Simulation summary

compound & symmetry & case & method & remark & relative energy taking the Pm atomic ordering with 38% unlike-species pairs as zero [meV/atom] \\
\hline
ordered Ga$_{0.75}$Al$_{0.25}$N & Pm, No. 6 & ordered, space group Pm, 33% unlike pairs & DFT (LDA) & doubtful: it includes the strain energy of another functional's geometry & 0.205 \\
ordered Mg$_{0.25}$Zn$_{0.75}$O & Pm, No. 6 & ordered, space group Pm, 42% unlike pairs & PET-OMat-S (machine-learned potential) & - & -0.545 \\